DFT results

## GeSe (space group R-3m), carriers: holes
HSE06 with spin-orbit coupling where it matters, at 300 K results
m*_DOS,h (HSE06): 0.98 mₑ

## MgGeAs2 (space group I-42d)
HSE06 with spin-orbit coupling where it matters, at 300 K results
m*_DOS,h (HSE06): 0.31 mₑ

## InS (space group I4/mcm), carriers: holes
HSE06 with spin-orbit coupling where it matters, at 300 K results
m*_DOS,h (HSE06): 0.76 mₑ

## Zn2SnP2Te (space group I-4m2)
hybrid DFT (HSE06) results
m*_DOS,h (HSE06): 0.30 mₑ
m*_DOS,e (HSE06): 0.16 mₑ
HSE06 hole complexity factor: 0.8
mh* in the lightest direction (HSE06): 0.29 mₑ
largest principal hole effective mass (HSE06): 0.57 mₑ
minimum vertical separation between the two highest valence bands near the VBM (HSE06): 0.14 eV

## w-InN
hybrid DFT (HSE06) results
m*_DOS,h (HSE06): 2.01 mₑ
HSE06 hole complexity factor: 1.6
mh* in the lightest direction (HSE06): 1.42 mₑ
largest principal hole effective mass (HSE06): 1.65 mₑ
minimum vertical separation between the two highest valence bands near the VBM (HSE06): 0.01 eV
assured Nv*K* for holes (HSE06): 1.6

## K2AuAsS4 (space group P21/m)
HSE06 with spin-orbit coupling where it matters, at 300 K results
m*_DOS,h (HSE06): 2.40 mₑ

## InSiAsSe (space group R3m)
HSE06 with spin-orbit coupling where it matters, at 300 K results
m*_DOS,h (HSE06): 0.88 mₑ

## α-GeTe (space group R3m)
HSE06 with spin-orbit coupling where it matters, at 300 K results
m*_DOS,h (HSE06): 0.83 mₑ